First-principles data

compound & functional & remark & conduction offset (film less substrate) [eV] \\
\hline
Fm-3m PbSe(111) on P-3m1 Er2O2Se(0001) & r2SCAN+rVV10 with HSE06 band edges & 4f levels left out; this method missed its lab check & -2.04 \\
P4/nmm LaOF(100) on Cmcm TlI(010) & r2SCAN+rVV10 with HSE06 band edges & this method missed its lab check & 2.32 \\
BiOF(001) on top of Gd3GaO6(110) & r2SCAN+rVV10 with HSE06 band edges & 4f levels left out; this method missed its lab check & -2.33 \\
SrTiO3(110) on top of Bi2O2Se(103) & r2SCAN+rVV10 with HSE06 band edges & - & 0.80 \\
Fm-3m PbSe(110) on P63/m Ba4Ta2O9(0001) & r2SCAN+rVV10 with HSE06 band edges & this method missed its lab check & -2.82 \\
MoO3(100) on top of PbS(100) & r2SCAN+rVV10 with HSE06 band edges & this method missed its lab check & 0.27 \\
Fm-3m PbTe(110) on P63/m Si3N4(10-10) & r2SCAN+rVV10 with HSE06 band edges & this method missed its lab check & -4.11 \\
cubic ZrO2(111) on top of PbSe(100) & r2SCAN+rVV10 with HSE06 band edges & this method missed its lab check & 1.81 \\
La4Ti3O12(0001) on top of PbTe(111) & r2SCAN+rVV10 with HSE06 band edges & this method missed its lab check & 1.81 \\
P21/m Bi2In4S9(100) on P-421m BaTe3(001) & r2SCAN+rVV10 with HSE06 band edges & this method missed its lab check & -0.26 \\
Bi2O2Te(112) on top of RbNdS2(0001) & r2SCAN+rVV10 with HSE06 band edges & 4f levels left out & -2.49 \\
Bi2SiO5(110) on top of MgGeAs2(110) & r2SCAN+rVV10 with HSE06 band edges & this method missed its lab check & -0.56 \\
K2PtCl4(111) on top of BiOBr(001) & r2SCAN+rVV10 with HSE06 band edges & this method missed its lab check & 1.89 \\
Bi2O3(010) on top of cubic LaAlO3(110) & r2SCAN+rVV10 with HSE06 band edges & this method missed its lab check & -1.32 \\
AgCoO2(0001) on top of hexagonal BN(0001) & r2SCAN+rVV10 with HSE06 band edges & this method missed its lab check & 0.09 \\
YF3(101) on top of TlInSe2(100) & r2SCAN+rVV10 with HSE06 band edges & this method missed its lab check & 3.75 \\